DFT results

Within RPBE, the Σ3 (11-1)/(-1-15)[1-10] asymmetric tilt grain boundary in fcc Cu (pulled along its normal at 0 K with the lateral lattice held, 39-site bicrystal 2.5 Å across at its narrowest with boundaries 14 Å apart) (remark: not checked against measurements) is found to have a change in the ideal tensile strength from the weaker perfect grain's (that being pulled the same way in its smallest cell) of -29.2 %.